compound  space group  system  method  result
RaSr₂F₆  I4/mmm  (100) surface, film 6.3 angstroms in thickness  HSE  mean distance to the nearest neighbour 2.505 Å; distance between the film's outermost nuclei 4.278 Å; shortest distance between two atoms 2.407 Å
NbTe₅  Cmcm  2D sheet, 1-layer slab  r²SCAN+D3(BJ)  mean distance to the nearest neighbour 2.817 Å; height between the outermost atoms 4.894 Å; lattice constant a 3.804 Å; lattice constant b 13.95 Å
GeS  P3m1  sheet, 5 layers  rVV10  mean distance to the nearest neighbour 2.451 Å; height between the outermost atoms 19.04 Å; mean spacing of the layers 4.424 Å
Pb3SnSe4  I4/mmm  (100) surface, 6.1 Å film  r²SCAN  mean distance to the nearest neighbour 2.776 Å; distance between the film's outermost nuclei 2.827 Å; shortest distance between two atoms 2.701 Å
V₁₁Mo  Immm  (001) surface, film 6.3 angstroms in thickness  r²SCAN  mean distance to the nearest neighbour 2.539 Å; distance between the film's outermost nuclei 4.208 Å; shortest distance between two atoms 2.496 Å
FrTlCl₃  Fm3̄m  (110) surface, film 7.8 angstroms in thickness  HSE  mean distance to the nearest neighbour 2.823 Å; distance between the film's outermost nuclei 6.794 Å; shortest distance between two atoms 2.504 Å
Ti₃Ir₂Ge₃  P6̄2m  (101̄0) surface, film 12.2 angstroms in thickness  r²SCAN  mean distance to the nearest neighbour 2.565 Å; distance between the film's outermost nuclei 10.12 Å; shortest distance between two atoms 2.507 Å
NiBiSe  P213  (001) surface, 6.1 Å film  r²SCAN  mean distance to the nearest neighbour 2.429 Å; distance between the film's outermost nuclei 5.170 Å; shortest distance between two atoms 2.294 Å